Computed values

[DFT-r2SCAN] Ru₅RhAl₆ (space group Cmmm, No. 65): bulk modulus = 221 GPa
[DFT-r2SCAN] La3Fe2Cu2Si4 (space group Immm): bulk modulus = 93 GPa